Simulation summary

We ran SCAN on a neutral In vacancy in In2PAs (P-4m2) (32-atom cell) (remark: doubtful) and found that its total spin magnetic moment of the cell is 0.465 μB and its largest on-site spin moment is 0.022 μB.
We ran DFT-PBEsol on an aluminum dopant on a silicon site in willemite-II trisilicon tetranitride (1 in every 12 substituted) and found that its total spin magnetic moment of the cell is 1 μB and its largest on-site spin moment is 0.061 μB.
We ran DFT-PBE on a phosphorus dopant on an oxygen site (site 3 of 5) in coesite (silicon(IV) oxide) (1 in every 16 substituted) and found that its total spin magnetic moment of the cell is 1 μB and its largest on-site spin moment is 0.390 μB.
When a neutral silicon interstitial in tetragonal SnSi3 (P-4m2, No. 115) (32-atom host supercell) is calculated with DFT-PBE (remark: doubtful), the total spin magnetic moment of the cell is 0.402 μB and the largest on-site spin moment is 0.092 μB.
We ran DFT-PBE on Mg substituting for In in InFe3O6 (R3) (1 in 4) and found that its total spin magnetic moment of the cell is 19 μB and its largest on-site spin moment is 3.652 μB.
When a germanium dopant on a boron site in monoclinic Sr2MgB2O6 (C2/m, No. 12) (Ge doping level: 25%) is calculated with DFT-r2SCAN, the total spin magnetic moment of the cell is 1 μB and the largest on-site spin moment is 0.292 μB.
When a carbon dopant on a nitrogen site (site 2 of 3) in rhombohedral AlB6N7 (R3, No. 146) (1 in every 28 substituted) is calculated with DFT-r2SCAN, the total spin magnetic moment of the cell is 1 μB and the largest on-site spin moment is 0.264 μB.
We ran DFT-PBE on a silver dopant on a lead site in cubic plumbous fluoride (Fm-3m, No. 225) (1 in every 8 substituted) and found that its total spin magnetic moment of the cell is 1 μB and its largest on-site spin moment is 0.226 μB.
We ran DFT-PBEsol on a neutral magnesium vacancy defect in chalcopyrite magnesium silicon nitride (I-42d, No. 122) (32-atom host supercell) and found that its total spin magnetic moment of the cell is 2 μB and its largest on-site spin moment is 0.308 μB.
When Cl substituting for S (site 3 of 5) in Mo3S5Se (Cm) (20% Cl) is calculated with DFT-PBE (remark: doubtful), the total spin magnetic moment of the cell is 0.263 μB and the largest on-site spin moment is 0.155 μB.
We ran DFT-HSE06 on a hafnium dopant on a scandium site in hexagonal scandium oxysulphide (P63/mmc, No. 194) (1 in every 12 substituted) (remark: doubtful) and found that its total spin magnetic moment of the cell is 0.000 μB and its largest on-site spin moment is 0.000 μB.
We ran DFT (LDA) on a chlorine dopant on a selenium site in 2H-tungsten(IV) selenide (P63/mmc, No. 194) ((0001)-oriented, in-plane biaxial strain of -0.5%, 1 of 16 sites doped) (remark: doubtful: the cell isn't fully relaxed) and found that its total spin magnetic moment of the cell is 0.001 μB and its largest on-site spin moment is 0.001 μB.